1. dissociative electron ionisation of an isolated MoOCl$_{4}$ molecule into MoOCl$_{3}$⁺, atomic chlorine and 2 outgoing electrons: PBE0-D3(BJ)//ωB97X-D3(BJ) (remark: not checked against measurements) reaction threshold energy from thermochemistry at 0 K 10.70 eV
2. gas-phase dissociative electron attachment e⁻ + Et2O → CH3CH2OCH2CH2 + H⁻, parent molecule: diethyl ether: PBE0-D3(BJ)//ωB97X-D3(BJ) (remark: not checked against measurements) reaction threshold energy from thermochemistry at 0 K 3.59 eV
3. gas-phase ion-pair formation e⁻ + NiH(dmap) → NiH⁻ + dmap⁺ (rearranged) + e⁻, dmap: 1-dimethylamino-2-propoxo: ωB97M-V//ωB97X-D3(BJ) (remark: not checked against measurements; a ground state's spin is unsure) reaction threshold energy from thermochemistry at 0 K 8.04 eV
4. gas-phase electron-impact dissociative ionization CF$_{3}$CH$_{2}$I + e⁻ → CH$_{2}$I⁺ + CF$_{3}$ + 2e⁻, parent molecule: 1,1,1-trifluoro-2-iodoethane: B2GP-PLYP-D3(BJ)//ωB97X-D3(BJ) (remark: this method's mean absolute error is over its lab check's limit) reaction threshold energy from thermochemistry at 0 K 12.32 eV
5. the gas-phase ion-pair formation e⁻ + AlF2 → AlF⁺ + F⁻ + e⁻: B2GP-PLYP-D3(BJ)//ωB97X-D3(BJ) (remark: not checked against measurements) reaction threshold energy from thermochemistry at 0 K 10.76 eV
6. gas-phase dissociative electron attachment e⁻ + GaMe2(NCO) → GaMe2⁻ + NCO: B2GP-PLYP-D3(BJ)//ωB97X-D3(BJ) (remark: not checked against measurements) reaction threshold energy from thermochemistry at 0 K 3.90 eV
7. gas-phase ion-pair formation e⁻ + SiH3(OMe) → SiH2(OMe)⁺ + H⁻ + e⁻: B2GP-PLYP-D3(BJ)//ωB97X-D3(BJ) (remark: not checked against measurements) reaction threshold energy from thermochemistry at 0 K 10.26 eV
8. gas-phase DI process e⁻ + Nb(NH$_{2}$)$_{2}$ → 2e⁻ + Nb(NH$_{2}$)⁺ + NH$_{2}$: PBE0-D3(BJ)//ωB97X-D3(BJ) (remark: not checked against measurements) reaction threshold energy from thermochemistry at 0 K 10.51 eV
9. gas-phase dissociative ionization e⁻ + Se(SiMe3)F → SeF⁺ + SiMe3 + 2 e⁻: CCSD(T)//ωB97X-D3(BJ) (remark: not checked against measurements) reaction threshold energy from thermochemistry at 0 K 13.12 eV
10. reaction SbO$_{2}$(g) + e⁻ → SbO(g) + O⁻(g): PBE0-D3(BJ)//ωB97X-D3(BJ) (remark: not checked against measurements) reaction threshold energy from thermochemistry at 0 K 1.67 eV
11. reaction CHBrI(g) + e⁻ → CHI(g) + Br⁻(g): r2SCAN-D4//ωB97X-D3(BJ) (remark: not checked against measurements; a ground state's spin is unsure) reaction threshold energy from thermochemistry at 0 K 0.03 eV
12. reaction GeBr$_{3}$I(g) + e⁻ → GeBr$_{2}$I⁻(g) + Br(g): ωB97M-V//ωB97X-D3(BJ) (remark: not checked against measurements) reaction threshold energy from thermochemistry at 0 K -0.92 eV